{"compound": "3C-silicon carbide", "system": "Ni atom occupying a Si lattice site (Ni(Si)), 3C polytype, charge -1, spin 3/2, about Td symmetry, nucleus: Ni with 4 C at 1.98 Å, part of the defect and with the most spin", "method": "DD-PBE0 on HSE06 geometries", "remark": "transition-metal guests' couplings missed their lab check; the orbital term is left out, and may be large", "axial nickel-61 hyperfine coupling constant b (convention A∥ = a + 2b) [MHz]": 0.00}
{"compound": "rutile (titania)", "system": "Ni atom occupying a Ti lattice site (Ni(Ti)), charge -1, spin 1/2, about C2h symmetry, nucleus: Ni with 6 O at 1.91 to 2.05 Å, part of the defect and with the most spin", "method": "PBEsol on HSE06 geometries", "remark": "transition-metal guests' couplings missed their lab check; the orbital term is left out, and may be large", "axial nickel-61 hyperfine coupling constant b (convention A∥ = a + 2b) [MHz]": -64.1}